Computed values

When YCu7O12 (space group No. 204) (calculated at 600 K) is calculated with r2SCAN, the four phonon percent of heat carrying phonons scattering is 9 and the tunnelling percent of conductivity is 12.